{"formula": "Mo₂Se₃Te₅W₂", "sg": "Pm", "case": "biaxial ε_∥ = -0.75%, (001) plane", "xc": "PBE+D3(BJ)", "near-Fermi-level density of states (DOS, window half-width ≈ 0.4 eV) [states/eV per atom]": 0.301, "E(ε) − E(0) [meV per atom]": 1.507, "mean in-plane stress σ_∥ (positive = tensile) [GPa]": -1.391}
{"formula": "ordered Mo₀.₇₅W₀.₂₅Te₂", "sg": "Imm2", "xc": "PBE0", "theoretical bandgap energy [eV]": 1.89}
{"formula": "3R-MoS₂", "xc": "LDA", "theoretical direct band gap [eV]": 1.821}
{"formula": "CuSbTe2", "sg": "R3m", "xc": "r²SCAN", "near-Fermi-level density of states (DOS, window half-width ≈ 0.2 eV) [states/eV per atom]": 0.392, "average Fermi velocity [10⁵ m/s]": 4.098}